HSE predicts that La7YO12 (Pm) (+1.6% biaxial strain in the (001) plane, other dimensions held) has an average nearest-neighbor distance of 2.387 angstrom, a min. La–1NN distance of 2.341 angstrom and a maximum first-shell bond length around lanthanum of 2.814 angstrom.